Calculated properties

Compound; Case; Method; Remark; Result
dissociation step N2H4(ad) → 2 NH2(ad) on Ru(0001) initially covered with 2.5 × 10¹⁴ acac per cm²; 1.59 nm² cell, acac: acetylacetonate; r²SCAN+rVV10//rev-vdW-DF2; the same calculation in rev-vdW-DF2 missed its lab check on clean surfaces' barriers; "Ea from the adsorbed reactant 0.77 eV; Ea of the reverse step, with the products adsorbed apart as the reference 2.18 eV"
surface decomposition of Al(CH3)BrCl* to Al(CH3)Br* + Cl* on the Al termination of Al3Ti(110); -; rev-vdW-DF2; this method missed its lab check; "Ea from the adsorbed reactant 0.22 eV; transition-state energy relative to the gas-phase reactant -1.60 eV"
AlHI* → AlH* + I* step on the Al-terminated γ-TiAl(110) slab; -; r²SCAN+rVV10//rev-vdW-DF2; "the same calculation in rev-vdW-DF2 missed its lab check; the slab's lower magnetic state isn't used"; Ea from the adsorbed reactant 0.20 eV
elementary step *SiCl3N(C(CH3)(NCH3))(CH3) → *SiCl2N(C(CH3)(NCH3))(CH3) + *Cl over CoSi2(111) (Si-terminated); -; r²SCAN+rVV10//rev-vdW-DF2; "the same calculation in rev-vdW-DF2 missed its lab check; a lower, chelated state may have been missed; the saddle is mainly another motion than the bond's breaking"; Ea from the adsorbed reactant 0.98 eV